First-principles data

r2SCAN gives Nb4VCrC2N4 (Cm) ((100) biaxial strain, ε = -3%) a longest distance from Cr to its first shell of neighbours of 2.151 Å and a strain normal to the (100) plane of 1.992 %.